Simulation summary

1. Sc2SbTe (space group R-3m), (11-20) surface, 4.1 Å film: DFT (PBEsol) E<sub>surf</sub> 0.86 J/m^2
2. HfTi<sub>3</sub>As<sub>2</sub>P<sub>2</sub>(11-20) slab (space group P3m1), film 5.3 angstroms in thickness: r2SCAN meta-GGA ⟨d<sub>NN</sub>⟩ 2.401 Å, film thickness measured between the outermost atomic centers 3.975 Å, shortest interatomic distance d<sub>min</sub> 2.314 Å